Calculations on the gas-phase electron-impact dissociative ionization e + FeBr2 → FeBr⁺ + Br + 2e with CCSD(T)//ωB97X-D3(BJ) (remark: not checked against measurements) yield a thermochemical threshold Eth(0 K) of 11.96 eV.

Calculations on polar o-Hf0.5Zr0.5O2 with 6.25% of the cations replaced by Al and 1.56% of the O sites left vacant as compensation ((111) film at -2% biaxial strain, one quasi-random Hf15Zr15Al2O63 cell, single domain, axis 1 the long one and 3 along the polarization as counted from fluorite) with r2SCAN+rVV10 (remark: the polar phase is strongly distorted) yield a clamped-ion piezoelectric constant e33 of 0.46 C m⁻², a piezoelectric tensor component e33, internal-displacement contribution of -1.56 C m⁻² and an elastic constant C33 without internal-strain relaxation of 478 GPa.

With transition-state theory on HSE06-D3(BJ)//r2SCAN+rVV10 with a CCSD(T) cluster correction, we obtain for the etch step (*Si)GeH(OH)2 + HF(g) + H2O(g) → *SiH + GeHF(OH)2(g) + H2O(g) (HF breaking the last Ge-Si back bond, with H2O as the proton's relay) on H-terminated Si(111) (one H per surface Si atom) (1.15 nm² cell) (remark: r2SCAN+rVV10 missed its lab check on barriers) a log₁₀ of the surface reaction rate constant k (s⁻¹) from the adsorbed state at 25 °C of -22.6, a log₁₀ of the surface reaction rate constant k (s⁻¹) from the adsorbed state at 250 °C of -7.3 and a log₁₀ of the surface reaction rate constant k (s⁻¹) from the adsorbed state at 600 °C of 0.7.

Calculations on a shorted PbTiO3-based FeCAP (P4mm phase, (001) orientation) with Pt(001) electrodes (9 cation planes thick, ending in PbO, fcc Pt strained to fit the film, abrupt single-domain model, planes counted from the interface that the polarization points away from) with r2SCAN+rVV10 (remark: not checked against measurements) yield a layer-resolved out-of-plane cation–anion polar shift (cation layer 1) of 0.45 angstrom, a layer-resolved out-of-plane cation–anion polar shift (cation layer 2) of 0.29 angstrom, a layer-resolved out-of-plane cation–anion polar shift (cation layer 3) of 0.42 angstrom, a layer-resolved out-of-plane cation–anion polar shift (cation layer 4) of 0.32 angstrom, a layer-resolved out-of-plane cation–anion polar shift (cation layer 5) of 0.42 angstrom and a layer-resolved out-of-plane cation–anion polar shift (cation layer 6) of 0.31 angstrom.

With ωB97M-V//ωB97X-D3(BJ), we obtain for gaseous Ru(PF3)3 (name: tris(trifluorophosphine)ruthenium) (remark: not checked against measurements; a ground state's spin is unsure) a vertical ionisation energy (VIE) of 8.45 eV, a first adiabatic ionization energy of 7.24 eV, a vertical electron affinity EA_v of 1.80 eV and an EA_ad of 2.54 eV.

Calculations on the aqueous-phase deprotonation [ZrF(OH)(H2O)6]²⁺ → [ZrF(OH)2(H2O)4]⁺ + H⁺ + H2O with ωB97M-V/SMD//B3LYP-D4 with 12 explicit outer waters (remark: this method missed its lab check; the method's mean absolute error on like measurements is 1.6 log units) yield a dissociation constant (pKa, 25 °C) of 4.4 and a ΔG° of reaction at 25 °C of 24.9 kJ/mol.

Calculations on the post-reactive complex for NbF5 + Zn(C2H5)2 → Nb(C2H5)F4 + Zn(C2H5)F (ligand exchange, gas phase) (singlet) with ωB97M-V//ωB97X-D3(BJ) (remark: not checked against measurements) yield an enthalpy at 298 K with respect to the infinitely separated reactants of -72.5 kJ/mol.

Calculations on InP (F-43m) at a substitutional Ge doping level of 3.1×10²⁰ cm⁻³ (In-site dopant fraction x = 1.56%) (periodic array of neutral dopants, at the undoped r2SCAN+rVV10 lattice, no spin-orbit coupling) with DFT-r2SCAN (remark: not checked against measurements; its carriers are neither clearly free nor bound) yield a conduction-band velocity normalised to the undoped value, after correction for supercell folding, at the energy to which one electron per dopant would fill the band of 0.95, a Bloch spectral weight of the unfolded CB where EF would lie if each dopant donated one electron of 77 %, a Ge character of the conduction band at the Fermi level corresponding to one electron per dopant of 1.9 % and a CB weight on replaced host atom (undoped, at EF for n = N_dopant) of 0.9 %.

With CCSD(T)//PBE0-D3(BJ), we obtain for the gas-phase reaction P(OtBu)3 + NH3 → P(NH2)(OtBu)2 + tBuOH (remark: not checked against measurements) a reaction enthalpy change, ΔH_rxn (298 K) of 36.5 kJ/mol.

With r2SCAN + Boltzmann transport, we obtain for bcc W(100) roughened by a two-layer-high mound of about one monolayer of its own atoms (161 Å² surface cell) (remark: this method missed its lab check; the bare face reconstructs in this cell) a 1 − p, with p the Fuchs specularity parameter (0 for specular reflection) of 0.875 and a resistivity increase due to surface scattering times film thickness, per surface, for thick films of 17.02 μΩ cm nm.

With r2SCAN+rVV10, we obtain for polar orthorhombic (Pca21) Hf0.5Zr0.5O2 with V on 12.5% of the cation sites and compensating vacancies on 3.12% of the cation sites (stress-free, one quasi-random Zr14Hf13V4O64 cell) (remark: not checked against measurements) a lattice parameter a of 5.314 angstrom, a lattice constant b of 4.992 angstrom and a c-axis lattice parameter of 5.055 angstrom.

Calculations on the reaction Mo(PhEt)2(g) + 8 HCHO(g) → Mo(s) + 8 C2H2(g) + 8 CO(g) + 10 H2(g) (PhEt: ethylbenzene) with r2SCAN+rVV10//rev-vdW-DF2 (remark: this method missed its lab check, putting depositions too far uphill) yield a reaction energy from total electronic energies of 24.48 eV, a ΔG at 200 °C with each gas at 1 bar of 10.15 eV, a ΔG at 300 °C with each gas at 1 bar of 7.70 eV and a ΔG at 400 °C with each gas at 1 bar of 5.21 eV.